Simulation summary

Q: What does r²SCAN+rVV10 give for rhombohedral KYTe2 [R-3m, no. 166]?
A: The √⟨u²⟩ per Cartesian component for K at 298 K is 0.138 Å, the √⟨u²⟩ per Cartesian component for Y at 298 K is 0.106 Å and the √⟨u²⟩ per Cartesian component for Te at 298 K is 0.106 Å.

Q: What does r2SCAN give for monoclinic AgCrZrS4 [P2/m, no. 10]?
A: The √⟨u²⟩ per Cartesian component for Ag at 298 K is 0.171 Å, the √⟨u²⟩ per Cartesian component for Cr at 298 K is 0.085 Å, the √⟨u²⟩ per Cartesian component for Zr at 298 K is 0.100 Å and the √⟨u²⟩ per Cartesian component for S at 298 K is 0.092 Å.

Q: What does r²SCAN+rVV10 give for tetragonal Al2Se2S [I41md, no. 109]?
A: The √⟨u²⟩ per Cartesian component for Al at 298 K is 0.116 Å, the √⟨u²⟩ per Cartesian component for Se at 298 K is 0.115 Å and the √⟨u²⟩ per Cartesian component for S at 298 K is 0.165 Å.

Task: estimate the r2SCAN result for orthorhombic BaAsF5 [Pbcm, no. 57].
Answer: √⟨u²⟩ per Cartesian component for Ba at 298 K 0.105 Å, √⟨u²⟩ per Cartesian component for As at 298 K 0.119 Å and √⟨u²⟩ per Cartesian component for F at 298 K 0.163 Å